Calculated properties

* Bi3Ba in C2/m, #12: DFT (PBEsol) theoretical electronic band gap 0.0 eV
* Al5Cu4Rh in P4/m, #83: DFT (PBEsol) theoretical electronic band gap 0.0 eV
* bismuth antimonate (BiSbO4) in I4_1/a, #88: HSEsol+SOC theoretical electronic band gap 3.5 eV
* 1T-tantalum carbosulfide: TM theoretical electronic band gap 0.0 eV
* FeCa4O5 (1 1 0) in I4/m, #87, film 10.4 angstroms in thickness: PBEsol+U theoretical electronic band gap 1.2 eV
* GeSi5 (0 1 0) in Pmn2_1, #31, 11.6 Å thick hydrogen-passivated film: DFT-LDA theoretical electronic band gap 0.8 eV
* ordered In0.75Ga0.25Te0.5Se0.5, 2D slab: PBEsol+D3(BJ) theoretical electronic band gap 1.1 eV
* CuCaAs (1 1 0) in I4_1md, #109, film 4.3 angstroms in thickness: HSEsol+SOC theoretical electronic band gap 0.6 eV
* IrCoSb2O8 in P-1, #2: r2SCAN meta-GGA theoretical electronic band gap 0.0 eV
* Al6AsSb5 (1 0 0) in C2, #5, film 6.4 angstroms in thickness: DFT (PBEsol) theoretical electronic band gap 0.0 eV
* AuCs5As2 in R-3m, #166: AM05 theoretical electronic band gap 0.7 eV
* Fr2Te3 (1 1 0) in Cmc2_1, #36, film 20.8 angstroms in thickness: r2SCAN+D4 theoretical electronic band gap 0.9 eV
* CoNbP (0 1 0) in Pnma, #62, film 3.6 angstroms in thickness: r2SCAN+rVV10 theoretical electronic band gap 0.0 eV
* Zn2CuPd6 in Fmmm, #69: DFT (PBEsol) theoretical electronic band gap 0.0 eV
* Ra2LuMoO6 in Fm-3m, (110) surface, 8.9 Å film: HSE06 hybrid DFT theoretical electronic band gap 0.0 eV
* Co2Fe3CrY2C2 in Fmmm, #69: HSE06 hybrid DFT (remark: doubtful: the cell isn't fully relaxed) theoretical electronic band gap 0.0 eV
* barite (barium sulfate), (0 0 1) surface, film 3.6 angstroms in thickness: r2SCAN meta-GGA theoretical electronic band gap 5.2 eV
* SnY2C (11-20) in P6_3/mmc, #194, film 7.2 angstroms in thickness: HSE06 hybrid DFT theoretical electronic band gap 0.0 eV
* Zr3Fe2Si4 (0 1 0) in C2/m, #12, film 7.8 angstroms in thickness: HSE06 hybrid DFT theoretical electronic band gap 0.0 eV
* InGeGaTe3 (11-20) in P3m1, #156, film 6.3 angstroms in thickness: HSE06 hybrid DFT theoretical electronic band gap 0.3 eV
* ZnCu2Pt6 in Fmmm, #69: HSE06 hybrid DFT theoretical electronic band gap 0.0 eV
* ordered Cd0.25Hg0.25Zn0.5Te (0 1 0) in Cm, #8, film 11.1 angstroms in thickness: HSE06 hybrid DFT theoretical electronic band gap 2.0 eV
* TaRuCoGa in F-43m, (110) surface, 8.5 Å film: DFT (PBEsol) theoretical electronic band gap 0.0 eV
* Cu3Ag2 (10-11) in R-3m, #166, film 7.0 angstroms in thickness: HSE06 hybrid DFT theoretical electronic band gap 0.0 eV